{"formula": "Y₂Ir₃Al₉", "sg": "Cmcm", "case": "(310) surface plane", "xc": "r²SCAN", "surface energy γ [J/m2]": 1.70}
{"formula": "HfTiSb", "sg": "I4/mmm", "case": "(001) surface", "xc": "r²SCAN", "work function [eV]": 3.24}